formula & space group & functional & net magnetic moment μ [μ_B/atom] & experiment \\
\hline
Co2FeGa & P4/mmm & LDA & 1.19 & Co2FeGa (Heusler): saturation moment per atom 1.26 μB \\
monoclinic FePtNi$_{10}$ & C2/m, no. 12 & r2SCAN+rVV10 & 0.90 & - \\